Simulation summary

Task: estimate the DFT-r2SCAN result for a Cd-for-In substitution in Pt8In2P in Cmmm (1 in 6).
Answer: D(E) averaged from about 0.4 eV below to about 0.4 eV above EF 0.486 states/eV per atom

Q: What does HSE12s give for a two-dimensional structure of WSnS2Te2 in Cm (2 layers) (remark: doubtful)?
A: The WF is 5.50 eV.

Task: estimate the PBEsol+DMFT result for YPdGa2 in Cmcm.
Answer: long-time d-shell moment in the paramagnet (maximum over sites) 0.013 Bohr magnetons, largest unscreened (instantaneous) d-shell local moment 0.783 Bohr magnetons and ratio of the quasiparticle effective mass to the band mass 1.005

Task: estimate the PBEsol+DMFT result for a Fe-for-Pt substitution (site 2 of 2) in D022 VPt3 (1 in 24).
Answer: long-time d-shell moment in the paramagnet (maximum over sites) 2.435 Bohr magnetons and largest unscreened (instantaneous) d-shell local moment 2.707 Bohr magnetons

Task: estimate the rVV10 result for Ti2MnS6 in C2/m.
Answer: theoretical energy band gap 0.00 eV

Task: estimate the HSE12s result for the (100) surface of La4Sn2O in I4/mmm (12.1 Å film) (remark: doubtful: it includes the strain energy of another functional's geometry).
Answer: γ_surf 0.88 J/m²

Q: What does DFT-PBEsol give for BaGe6 in P2_1/m?
A: The D(E) averaged from about 0.4 eV below to about 0.4 eV above EF is 0.313 states/eV per atom.

Q: What does DFT-HSE06 give for V5Cr4 in I4/mmm?
A: The theoretical energy band gap is 0.00 eV.

Q: What does DFT-HSE06 give for a Ge-for-Nb substitution in TlNbOF4 in C2 (1 in 4)?
A: The theoretical occupied-unoccupied gap is 2.576 eV, the total spin magnetic moment of the cell is 1 Bohr magnetons and the max. atomic spin moment ms is 0.762 Bohr magnetons.

Q: What does DFT-HSE06 give for the TaRu3Co2Al4 (010) surface in Amm2 (8.4 Å film)?
A: The D(E) averaged from about 0.2 eV below to about 0.2 eV above EF is 0.328 states/eV per atom, the spin polarisation near the Fermi level is 18.54 % and the max. atomic spin moment ms is 1.725 Bohr magnetons.

Task: estimate the r²SCAN+D3(BJ) result for Mo3WSe6S2 in Cm.
Answer: energy relative to the composition-weighted average of Mo3WS8 and Mo3WSe8 in their Imm2 forms 1.601 meV/atom

Task: estimate the DFT-r2SCAN result for the YZrCu2Ga2 (11-20) surface in P-6m2 (4.2 Å film).
Answer: ⟨dNN⟩ 2.610 Å, slab thickness between the outermost nuclei 2.408 Å and separation of the closest pair of atoms 2.517 Å

Q: What does HISS give for the (11-20) surface of MoRu7 in P-6m2 (5.4 Å film)?
A: The theoretical energy band gap is 0.00 eV.

Q: What does HSE06+D3 give for a two-dimensional structure of TaMoReS6 in Cm (1 layer)?
A: The theoretical energy band gap is 1.72 eV.

Task: estimate the r²SCAN+rVV10 result for the Ni3Cu (110) surface in P4/mmm (8.7 Å film).
Answer: γ_surf 2.72 J/m²

Task: estimate the PET-OMat-S (machine-learned potential) result for RhPtGe in F-43m (remark: without LO-TO splitting).
Answer: highest phonon wavenumber at q = 0 (without LO–TO splitting) 235 1/cm

Q: What does DFT-PBEsol give for Zr substituting for Y (next to 1 Sc, 8 Y and 4 Zn) in Y2ScZn in P4mm (1 in 16)?
A: The substitution energy E_sub is 0.44 eV.

Task: estimate the DFT-HSE06 result for the Rb2KAt3 (11-20) surface in P-3m1 (5.2 Å film).
Answer: ionization energy 5.87 eV

Task: estimate the GAM result for Ta substituting for Ce in a sheet of CeH2P2O6 (1 in 4).
Answer: WF 5.78 eV

Q: What does PBE0 give for Cu substituting for Mn in RbMnI3 in P63/mmc (1 in 6)?
A: The theoretical largest spacing between adjacent energy levels near the Fermi level is 2.820 eV, the total spin magnetic moment of the cell is 4 Bohr magnetons and the max. atomic spin moment ms is 4.523 Bohr magnetons.

Task: estimate the DFT-HSE06 result for Y2Ni3ZnGa4 in P-4m2.
Answer: D(E) averaged from about 0.4 eV below to about 0.4 eV above EF 0.473 states/eV per atom

Q: What does DFT (LDA) give for the Ni6In2SnSb (11-20) surface in P-6m2 (4.1 Å film)?
A: The D(E) averaged from about 0.2 eV below to about 0.2 eV above EF is 0.854 states/eV per atom.

Task: estimate the r²SCAN+D3(BJ) result for a neutral Pd vacancy in Sr3Pd6Bi2Sb in P-3m1 (36-atom cell).
Answer: D(E) averaged from about 0.4 eV below to about 0.4 eV above EF 0.328 states/eV per atom

Q: What does PET-OMat-S (machine-learned potential) give for a neutral In-on-Al antisite in In3AlSb4 in P3m1 (32-atom cell, from the pure elements)?
A: The E_form is -0.05 eV.

Q: What does DFT-HSE06 give for C54 titanium disilicide?
A: The D(E) averaged from about 0.4 eV below to about 0.4 eV above EF is 0.284 states/eV per atom.

Q: What does DFT (LDA) give for Sc2InGa2N5 in C2/m?
A: The theoretical lowest direct bandgap is 2.084 eV.

Task: estimate the HSE12s+SOC result for In2SnTeO8 in Cmmm.
Answer: theoretical energy band gap 3.00 eV

Task: estimate the SG4 result for TiVRuSi2 in Pmc2_1.
Answer: cell volume per atom 13.7 Å³/atom

Q: What does DFT (LDA) give for a Mn-for-Nb substitution (site 1 of 2) in Nb3Ni5Sb5 in C2 (1 in 6) (remark: doubtful: the moment doesn't fit the electron count, so bands are partly filled on this k-mesh)?
A: The theoretical occupied-unoccupied gap is 0.000 eV.

Task: estimate the DFT-HSE06 result for the Ta2RuNiSi2 (11-20) surface in R3m (8.1 Å film).
Answer: ionization energy 4.41 eV

Task: estimate the DFT-r2SCAN result for a Mo-for-Ti substitution in ilmenite nickel titanate (25% Mo) (remark: not the ground state; doubtful).
Answer: total spin magnetic moment of the cell 6 Bohr magnetons and max. atomic spin moment ms 1.638 Bohr magnetons

Task: estimate the DFT-r2SCAN result for a neutral Sc vacancy in Sc2Se in P-3m1 (27-atom cell).
Answer: mean radial shift ⟨Δr⟩ of the defect's first neighbours (negative if inward) -0.135 Å and greatest distance moved by any host atom 0.214 Å